Computed values

## cubic Fe (space group Im-3m, cubic), Cl diffusing interstitially, ferromagnetic, at the highest saddle for diffusion in three dimensions, Cl next to 6 Fe
RPBE results
ħω of Cl (softer of two modes perpendicular to the path, fixed host): 41 meV
higher vibrational energy ħω of Cl perpendicular to the migration path (host atoms fixed): 58 meV

## hexagonal HfB₂ (space group P6/mmm, hexagonal), Clᵢ defect, most stable site, Cl next to 2 B
r²SCAN results
ħω_min of the three Cl normal modes (frozen host): 60 meV
Cl LVM energy (middle of 3 modes, fixed host): 67 meV
highest vibrational mode energy ħω of Cl (host atoms fixed): 76 meV

## tetragonal WSi₂ (space group I4/mmm, tetragonal), Cl diffusing interstitially, at the highest saddle for diffusion within the (001) plane, Cl next to 2 Si and 3 W, host Si displaced off the lattice sites
r²SCAN results
ħω of Cl (softer of two modes perpendicular to the path, fixed host): 42 meV
higher vibrational energy ħω of Cl perpendicular to the migration path (host atoms fixed): 69 meV

## hexagonal AlTa₂C (space group P6₃/mmc, hexagonal), bound Cl–vacancy pair, with the vacancy on the Ta site,, Cl next to 3 Al and 1 Ta
r²SCAN results
ħω_min of the three Cl normal modes (frozen host): 23 meV
Cl LVM energy (middle of 3 modes, fixed host): 31 meV
highest vibrational mode energy ħω of Cl (host atoms fixed): 31 meV